Compound, Space group, Theory, Remark, Electron band mass [m₀]
In2YRbCl6, "R3, #146", GGA-PBEsol, doubtful, 2.17
SrCaSn2Te4, P2/m, HSE, -, 0.21